## ScWF₆ (Fm3̄m)
SevenNet-0 (machine-learned potential) results
bulk modulus B: 74 GPa

## K₂AgI₂Br (Immm)
PBEsol results
electron effective mass m*: 0.30 mₑ

## TiInSi (Cmcm)
PET-OMAD-S (machine-learned potential) results
softest optical mode frequency at q = 0 (negative if unstable): 51.22 cm⁻¹

## W₄Mo₃ (R3m)
r²SCAN results
resistivity ρ at 300 K: 6.1 micro-ohm cm